gaseous Ti(NMe2)2(OH), name: bis(dimethylamido)(hydroxo)titanium | ωB97X-D3(BJ) | titanium–nitrogen distance (centre to ligand) 1.903 angstrom | Ti–O distance 1.826 angstrom | bond angle ∠(N–Ti–N) 121 ° | smallest N–Ti–O valence angle 116 ° | largest angle subtended at Ti by N and O 122 °
second transition state in the aqueous cleavage of the Ti-N bond of Ti(OH)3-NHTi(OH)3 (a cluster model of the oxidised surface of a nitride of Ti) by H2PO4⁻, 3 further explicit waters, etchant at 1 mol/L, a path on which the metal first binds the new group; at this point: Ti-N breaks | B3LYP-D4/C-PCM | r(Ti–N_leaving) 3.326 angstrom | magnitude of the imaginary vibrational frequency 37 cm-1
first transition state in the aqueous cleavage of the Ti-N bond of Ti(OH)3-NHTi(OH)3 (a cluster model of the oxidised surface of a nitride of Ti) by H2PO4⁻, 3 further explicit waters, etchant at 1 mol/L, a path on which the metal first binds the new group; at this point: Ti-O forms | B3LYP-D4/C-PCM | r(Ti–N_leaving) 2.042 angstrom | magnitude of the imaginary vibrational frequency 79 cm-1 | r(Ti–O, forming) 3.080 angstrom | ∠(incoming group···central atom–leaving group) 65 °
protonolysis reaction TiCl4 + (CH3)2NNH2 → Ti(CH3N(CH3)NH)Cl3 + HCl in the gas phase | ωB97X-D3(BJ) | distance between the newly bonded Ti and N atoms in the first product 1.83 angstrom | Ti-N Mayer BO (bond formed, product 1) 1.42 | q_Hirshfeld(Ti) in product 1 0.41 e | H-Cl bond length in the second product (bond formed by the reaction) 1.28 angstrom | MBO of the newly formed H–Cl bond in product 2 0.99